According to WC, ordered Zn0.4Cd0.6S0.2Se0.8 (Imm2) has an effective mass of electrons of 0.07 m0.
At the SCAN level, LiBiOSe (P4/nmm) shows an effective mass of electrons of 0.27 m0.
At the PBEsol level, LuNbS4 (P2/c) shows an effective mass of electrons of 1.16 m0.
At the rev-vdW-DF2 level, TaRb3TeSePo2 (Cm) shows an effective mass of electrons of 0.92 m0.
According to r2SCAN, CsPbTlCl6 (P312) has an effective mass of electrons of 1.92 m0.
According to N12, NaLiAu2Pb2Te4 (P2) has an effective mass of electrons of 0.23 m0.
According to LDA, ordered CdPbS0.5Se1.5 (P3m1) has an effective mass of electrons of 0.26 m0.
At the rMS-RPBEl level, ordered PbTe0.6S0.2Se0.2 (Cm) (remark: doubtful) shows an effective mass of electrons of 0.22 m0.
According to r2SCAN, TlCsGeCl5Br (Imm2) has an effective mass of electrons of 0.54 m0.
According to AK13, half-Heusler SnIrNb has an effective mass of electrons of 0.24 m0.
According to SCAN, ordered Al0.5Ga0.5P0.5As0.25Sb0.25 (Pmm2) has an effective mass of electrons of 0.17 m0.
According to PBEsol, BiYSr2O6 (C2/m) has an effective mass of electrons of 0.50 m0.